Computed values

crystal	space group	theory	result
Rh₂Y₃B₂N₃	I4/mmm	r2SCAN	plasma frequency ω_p 3.00 eV; square root of the mean-square Fermi velocity 3.97 ×10⁵ m/s; figure of merit ρ_0λ 27.2 ×10⁻¹⁶ Ω m²; ħω_p,min 2.67 eV; highest plasma frequency ω_p in any direction 3.16 eV; figure of merit ρλ along the optimal transport axis 22.8 ×10⁻¹⁶ Ω m²
Ga₃Pt₈La₃	C2/m	r2SCAN	plasma frequency ω_p 3.15 eV; square root of the mean-square Fermi velocity 4.76 ×10⁵ m/s; figure of merit ρ_0λ 25.1 ×10⁻¹⁶ Ω m²; ħω_p,min 2.36 eV; highest plasma frequency ω_p in any direction 4.15 eV; figure of merit ρλ along the optimal transport axis 15.5 ×10⁻¹⁶ Ω m²
AgBa₂Te₄	P-4m2	r2SCAN+rVV10	plasma frequency ω_p 4.34 eV; square root of the mean-square Fermi velocity 7.76 ×10⁵ m/s; figure of merit ρ_0λ 27.8 ×10⁻¹⁶ Ω m²; ħω_p,min 0.53 eV; highest plasma frequency ω_p in any direction 5.30 eV; figure of merit ρλ along the optimal transport axis 19.1 ×10⁻¹⁶ Ω m²
Ni₁₂CrHf₃	P4/mmm	r2SCAN	plasma frequency ω_p 2.44 eV; square root of the mean-square Fermi velocity 2.16 ×10⁵ m/s; figure of merit ρ_0λ 32.1 ×10⁻¹⁶ Ω m²; ħω_p,min 2.04 eV; highest plasma frequency ω_p in any direction 2.62 eV; figure of merit ρλ along the optimal transport axis 24.8 ×10⁻¹⁶ Ω m²
In₉Au₁₁	C2/m	r2SCAN	plasma frequency ω_p 5.54 eV; square root of the mean-square Fermi velocity 9.36 ×10⁵ m/s; figure of merit ρ_0λ 15.7 ×10⁻¹⁶ Ω m²; ħω_p,min 4.96 eV; highest plasma frequency ω_p in any direction 6.23 eV; figure of merit ρλ along the optimal transport axis 12.9 ×10⁻¹⁶ Ω m²
Pt₂HfMg	Fm-3m	r2SCAN	plasma frequency ω_p 7.12 eV; square root of the mean-square Fermi velocity 8.62 ×10⁵ m/s; figure of merit ρ_0λ 8.50 ×10⁻¹⁶ Ω m²
MnPt3Zn	C2/c	r2SCAN	plasma frequency ω_p 3.36 eV; square root of the mean-square Fermi velocity 3.63 ×10⁵ m/s; figure of merit ρ_0λ 18.3 ×10⁻¹⁶ Ω m²; ħω_p,min 2.92 eV; highest plasma frequency ω_p in any direction 3.94 eV; figure of merit ρλ along the optimal transport axis 14.4 ×10⁻¹⁶ Ω m²
Au₄Cu₇Ge	P-1	r2SCAN	plasma frequency ω_p 5.55 eV; square root of the mean-square Fermi velocity 7.43 ×10⁵ m/s; figure of merit ρ_0λ 12.5 ×10⁻¹⁶ Ω m²; ħω_p,min 5.03 eV; highest plasma frequency ω_p in any direction 6.14 eV; figure of merit ρλ along the optimal transport axis 10.7 ×10⁻¹⁶ Ω m²
ScMg2Zr	P4/mmm	r2SCAN	plasma frequency ω_p 3.23 eV; square root of the mean-square Fermi velocity 3.24 ×10⁵ m/s; figure of merit ρ_0λ 16.9 ×10⁻¹⁶ Ω m²; spin polarization of the current -7 %
Rh₃CaC	Pm-3m	r2SCAN	plasma frequency ω_p 4.15 eV; square root of the mean-square Fermi velocity 3.56 ×10⁵ m/s; figure of merit ρ_0λ 11.6 ×10⁻¹⁶ Ω m²; spin polarization of the current -17 %
delta-MoN	P63mc	r2SCAN	plasma frequency ω_p 3.37 eV; square root of the mean-square Fermi velocity 3.70 ×10⁵ m/s; figure of merit ρ_0λ 17.9 ×10⁻¹⁶ Ω m²; ħω_p,min 3.25 eV; highest plasma frequency ω_p in any direction 3.60 eV; figure of merit ρλ along the optimal transport axis 17.6 ×10⁻¹⁶ Ω m²
Cu₄ScP₂	R-3m	r2SCAN	plasma frequency ω_p 4.07 eV; square root of the mean-square Fermi velocity 6.86 ×10⁵ m/s; figure of merit ρ_0λ 21.1 ×10⁻¹⁶ Ω m²; ħω_p,min 3.76 eV; highest plasma frequency ω_p in any direction 4.62 eV; figure of merit ρλ along the optimal transport axis 16.8 ×10⁻¹⁶ Ω m²
NiCe₃Si₃	Imm2	r2SCAN	plasma frequency ω_p 1.39 eV; square root of the mean-square Fermi velocity 1.24 ×10⁵ m/s; figure of merit ρ_0λ 38.2 ×10⁻¹⁶ Ω m²; ħω_p,min 0.78 eV; highest plasma frequency ω_p in any direction 1.69 eV; figure of merit ρλ along the optimal transport axis 25.2 ×10⁻¹⁶ Ω m²
Pt₂O₂F₃	C2/c	r2SCAN	plasma frequency ω_p 1.31 eV; square root of the mean-square Fermi velocity 1.95 ×10⁵ m/s; figure of merit ρ_0λ 58.9 ×10⁻¹⁶ Ω m²; ħω_p,min 0.42 eV; highest plasma frequency ω_p in any direction 1.65 eV; figure of merit ρλ along the optimal transport axis 38.9 ×10⁻¹⁶ Ω m²
AgMgCa₂	P4/mmm	r2SCAN	plasma frequency ω_p 5.58 eV; square root of the mean-square Fermi velocity 6.52 ×10⁵ m/s; figure of merit ρ_0λ 11.3 ×10⁻¹⁶ Ω m²; ħω_p,min 5.33 eV; highest plasma frequency ω_p in any direction 5.70 eV; figure of merit ρλ along the optimal transport axis 11.1 ×10⁻¹⁶ Ω m²
CaAl2Si2	P-3m1	r2SCAN	plasma frequency ω_p 1.35 eV; square root of the mean-square Fermi velocity 4.01 ×10⁵ m/s; figure of merit ρ_0λ 116 ×10⁻¹⁶ Ω m²; ħω_p,min 0.90 eV; highest plasma frequency ω_p in any direction 1.52 eV; figure of merit ρλ along the optimal transport axis 94.3 ×10⁻¹⁶ Ω m²
PtTa₈	Fmmm	r2SCAN	plasma frequency ω_p 4.36 eV; square root of the mean-square Fermi velocity 3.96 ×10⁵ m/s; figure of merit ρ_0λ 11.3 ×10⁻¹⁶ Ω m²; ħω_p,min 4.13 eV; highest plasma frequency ω_p in any direction 4.61 eV; figure of merit ρλ along the optimal transport axis 10.4 ×10⁻¹⁶ Ω m²
Pd₃Ba₄Si	Pmm2	r2SCAN	plasma frequency ω_p 2.09 eV; square root of the mean-square Fermi velocity 3.28 ×10⁵ m/s; figure of merit ρ_0λ 43.0 ×10⁻¹⁶ Ω m²; ħω_p,min 1.14 eV; highest plasma frequency ω_p in any direction 2.81 eV; figure of merit ρλ along the optimal transport axis 24.4 ×10⁻¹⁶ Ω m²
Pd₄La₂Si₃P	P4mm	r2SCAN	plasma frequency ω_p 4.59 eV; square root of the mean-square Fermi velocity 5.85 ×10⁵ m/s; figure of merit ρ_0λ 14.1 ×10⁻¹⁶ Ω m²; ħω_p,min 4.13 eV; highest plasma frequency ω_p in any direction 5.41 eV; figure of merit ρλ along the optimal transport axis 11.0 ×10⁻¹⁶ Ω m²
Ca5Ag4Ge	P4/mmm	r2SCAN	plasma frequency ω_p 5.17 eV; square root of the mean-square Fermi velocity 6.40 ×10⁵ m/s; figure of merit ρ_0λ 13.1 ×10⁻¹⁶ Ω m²; ħω_p,min 3.55 eV; highest plasma frequency ω_p in any direction 5.81 eV; figure of merit ρλ along the optimal transport axis 10.3 ×10⁻¹⁶ Ω m²
Ga₅Ca₂Ge	Cmcm	r2SCAN	plasma frequency ω_p 3.00 eV; square root of the mean-square Fermi velocity 5.10 ×10⁵ m/s; figure of merit ρ_0λ 30.1 ×10⁻¹⁶ Ω m²; ħω_p,min 2.63 eV; highest plasma frequency ω_p in any direction 3.44 eV; figure of merit ρλ along the optimal transport axis 24.4 ×10⁻¹⁶ Ω m²
Ni₁₀TbSi₂	P4/nmm	r2SCAN	plasma frequency ω_p 2.78 eV; square root of the mean-square Fermi velocity 2.06 ×10⁵ m/s; figure of merit ρ_0λ 15.7 ×10⁻¹⁶ Ω m²; ħω_p,min 2.56 eV; highest plasma frequency ω_p in any direction 2.89 eV; figure of merit ρλ along the optimal transport axis 14.6 ×10⁻¹⁶ Ω m²
Y5Ir4Si14	P21/c	r2SCAN	plasma frequency ω_p 1.71 eV; square root of the mean-square Fermi velocity 2.31 ×10⁵ m/s; figure of merit ρ_0λ 43.7 ×10⁻¹⁶ Ω m²; ħω_p,min 1.46 eV; highest plasma frequency ω_p in any direction 1.90 eV; figure of merit ρλ along the optimal transport axis 37.9 ×10⁻¹⁶ Ω m²
Ni8Si2Sb	C2/m	r2SCAN	plasma frequency ω_p 3.49 eV; square root of the mean-square Fermi velocity 2.82 ×10⁵ m/s; figure of merit ρ_0λ 12.2 ×10⁻¹⁶ Ω m²; ħω_p,min 2.78 eV; highest plasma frequency ω_p in any direction 4.31 eV; figure of merit ρλ along the optimal transport axis 8.12 ×10⁻¹⁶ Ω m²